DFT results

Li4C2P3N (Amm2) was studied in DFT (LDA) (remark: doubtful: it includes the strain energy of another functional's geometry), where its formation energy referenced to the I4/mmm phases of Li2CN2 and Li2CP2 equals 26.11 meV per atom.